[optB88-vdW//rev-vdW-DF2] elementary step cyclo[CH(O)CHCHCHCHCH]* + O* -> cyclo[CCHCH(O)CHCHCH]* + OH* on the Mo(321) surface (remark: not checked against measurements): reaction energy for separately adsorbed reactants and products = 0.79 eV
[optB88-vdW//r²SCAN+rVV10] clean (0001) facet of Ru, reaction Mo(NtBu)2(NMe2)2 → Mo(NtBu)(NMe2)2* + NtBu* (Mo(NtBu)2(NMe2)2 = bis(tert-butylimido)bis(dimethylamido)molybdenum), surface cell area 1.57 nm² (remark: not checked against measurements; other bonds change too): ΔE_rxn (separated reactants → adsorbed products) = -4.68 eV
[rev-vdW-DF2//r²SCAN+rVV10] a-SiO2 with a surface OH coverage of 4.1 per nm², reaction O-H* + Mo(C6H6)2 → O-Mo(C6H6)(C6H6·H)* at a full inhibitor layer of acetic acid (bound by AcOH + OH* → C2H3O2* + H2O; 3.4 per nm²), less one molecule per cell,, surface cell area 1.45 nm² (remark: not checked against measurements; a spectator ligand has slipped on or left its metal; a structure isn't fully relaxed; one patch of a glass that a learned potential made; the slab has a lower form): ΔE_rxn (separated reactants → adsorbed products) = 0.51 eV
[r²SCAN+rVV10//rev-vdW-DF2] the reaction CH3CHCH2* → CH3CHCH* + H* on Rh(111) (remark: not checked against measurements; the slab's lower magnetic state isn't used): reaction energy for separately adsorbed reactants and products = -0.22 eV
[r²SCAN+rVV10//rev-vdW-DF2] the reaction SiICH3* → CH3* + SiI* on Si-terminated hexagonal MoSi2(10-11) (remark: not checked against measurements): reaction energy for separately adsorbed reactants and products = -0.21 eV
[RPBE//rev-vdW-DF2] Al(N(CH3)2)3F* → Al(N(CH3)2)3* + F* on the Al-terminated Al3Ti(110) surface (remark: this method puts whole depositions too far uphill): reaction energy for separately adsorbed reactants and products = -0.14 eV
[optB88-vdW//r²SCAN+rVV10] a-HfO2 with a surface OH coverage of 6.7 per nm², reaction O-[C5H13O2Si]* + Hf(NEtMe)4 → O-Hf(NEtMe)3* + [C5H13O2Si]NEtMe* (Hf(NEtMe)4 = tetrakis(ethylmethylamido)hafnium) at a full inhibitor layer of trimethoxy(propyl)silane (bound by Si(nPr)(OMe)3 + H* → SiC5H13O2* + CH4O; 2.5 per nm²), less one molecule per cell,, surface cell area 1.19 nm² (remark: not checked against measurements; one patch of a glass that a learned potential made; other bonds change too): ΔE_rxn (separated reactants → adsorbed products) = -0.63 eV
[HSE06-D3(BJ)//r²SCAN+rVV10 with a CCSD(T) cluster correction] Si(100)-(2×1), with one H on each dimer atom, etch step (*Si)SiH3 + *Si-H → *Si-*Si + SiH4(g), where the two that stay were already bonded before the step (SiH4 leaving, with a neighbour's H; once the site has reacted with 2 H2), 1.18 nm² cell (remark: not checked against measurements): E_rxn to the adsorbed product state = 1.75 eV
[RPBE//r²SCAN+rVV10] TiN (100), bare, reaction Si(nPr)(OMe)3 → Si(nPr)(OMe)2* + OMe* (Si(nPr)(OMe)3 = trimethoxy(propyl)silane), surface cell area 1.16 nm² (remark: not checked against measurements): ΔE_rxn (separated reactants → adsorbed products) = 0.45 eV
[optB88-vdW//rev-vdW-DF2] reaction between adsorbed H2O and one oxygen adatom giving 2 surface-bound OH species on the aluminum-terminated (110) face of Al3Ta (remark: not checked against measurements): reaction energy for separately adsorbed reactants and products = -0.81 eV